DFT (PBEsol) run on HfAuAg (P4/nmm, tetragonal) finished: lowest ω_opt(Γ) (< 0 if imaginary) = 76.44 cm⁻¹
PET-OMat-S (machine-learned potential) run on Zr3Cr2N5 (C2/m) finished: lowest ω_opt(Γ) (< 0 if imaginary) = 65.50 cm⁻¹
DFT (PBEsol) run on BaRhIrSn2 (P4/nmm, tetragonal) finished: lowest ω_opt(Γ) (< 0 if imaginary) = 48.40 cm⁻¹
DFT (PBEsol) run on MgSc2Pd4Sn (R-3m) finished: lowest ω_opt(Γ) (< 0 if imaginary) = 66.11 cm⁻¹